First-principles data

Σ3 (112) symmetric tilt grain boundary about the [1-10] axis in CsCl-type NiAl, with Mo substituting for Ni, number of solute atoms per unit GB area = 4.98 nm⁻² / r²SCAN / shortest Mo-Al contact: 2.45 angstrom / shortest Mo-Ni contact: 2.79 angstrom / Q$_{Bader}$ of solute Mo: -2.15 e / grain boundary expansion relative to the clean boundary, measured along the boundary normal: 0.24 angstrom